Calculated properties

With rev-vdW-DF2, we obtain for Hf in place of one Ti atom 0.2 Å below the TiN(100) surface a height of Hf above the clean surface's top atoms of -0.02 Å, a displacement of Hf from the lattice site of 0.15 Å, a distance from Hf to the nearest N of 2.08 Å, a distance from Hf to the nearest Ti of 3.05 Å, a Bader charge of Hf of 2.05 e and a largest displacement of a host atom of 0.06 Å.